DFT results

compound, space group, case, functional, result
ordered Hf0.4Zr0.6C, "R-3m, no. 166", under biaxial strain of -1% in the (10-10) plane, RPBE, "near-Fermi-level density of states (DOS, window half-width ≈ 0.2 eV) 0.146 states/eV per atom"
NiAs-type ZrTe, "P6_3/mmc, no. 194", -, r2SCAN, "near-Fermi-level density of states (DOS, window half-width ≈ 0.2 eV) 0.370 states/eV per atom"
intermetallic Mg2ScTa, "Pmm2, no. 25", under biaxial strain of -1% in the (001) plane, vdW-DF2, "near-Fermi-level density of states (DOS, window half-width ≈ 0.2 eV) 0.959 states/eV per atom"
3R-NbSe2, R3m, -3% biaxial strain in the (0001) plane, GFN1-xTB (tight binding), "near-Fermi-level density of states (DOS, window half-width ≈ 0.2 eV) 1.409 states/eV per atom; ⟨vF⟩ 1.419 10⁵ m/s; strain-induced change in total energy 9.791 meV/atom; average in-plane stress (tensile positive) -3.198 GPa"